First-principles data

## OH-terminated α-cristobalite SiO₂(101) with 4.9 OH nm⁻² as single silanols, reaction O-AlMeCl* + H2O → O-AlMe(OH)* + HCl (co-reactant's ligand exchange; following O-H* + AlMe2Cl → O-AlMeCl* + CH4; the grafted Al is bonded to one O and one OH of the surface), lateral cell size 1.63 nm²
r²SCAN+rVV10 results
zero-point correction to the activation barrier (from the adsorbed state): -0.03 eV
zero-point correction to the transition-state energy (relative to the separated reactants): 0.08 eV
zero-point correction to the reaction energy (from the separated reactants to the separated products): -0.06 eV

## (0001) surface of β-Si₃N₄ covered with NH₂ (6.0 nm⁻²) and NH (6.0 nm⁻²), reaction N-H* + BF3 → N-BF2* + HF (first ligand exchange), lateral cell size 1.50 nm²
r²SCAN+rVV10 results
zero-point correction to the activation barrier (from the adsorbed state): -0.13 eV
zero-point correction to the transition-state energy (relative to the separated reactants): -0.04 eV
zero-point correction to the adsorption energy before reaction: 0.09 eV
zero-point correction to the reaction energy (from the separated reactants to the separated products): -0.06 eV

## Ge(100)-(2×1), with one H on each dimer atom, reaction Ge-H* + Ti(OiPr)4 → Ge-OiPr* + TiH(OiPr)3 (ligand's swap with surface hydrogen), 1.28 nm² cell
r²SCAN+rVV10 results
remark: crowded by its periodic images
zero-point correction to the activation barrier (from the adsorbed state): -0.03 eV
zero-point correction to the transition-state energy (relative to the separated reactants): -0.02 eV